| Formula | Space group | Theory | Remark | Average electron effective mass [m_e] |
|---|---|---|---|---|
| ordered Sn0.25Ge0.25Si0.5O2 | C2/m | r²SCAN+rVV10 | - | 0.33 |
| K6PbGeSe6 | Cm | r2SCAN meta-GGA | - | 0.58 |
| MgHfIrAl | F-43m | HSE06 hybrid DFT | - | 1.14 |
| BaO4IBr | Aea2 | r2SCAN meta-GGA | - | 0.82 |
| ordered KNa0.5Li0.5ZnSe2 | C222 | DFT (PBEsol) | - | 0.18 |
| Y2TeH4 | R-3m | WC | doubtful | 0.58 |
| NaAg2BiBr3Cl3 | P1 | TM | - | 1.03 |
| Cd2HgZnS3Se | Pm | DFT-LDA | - | 0.07 |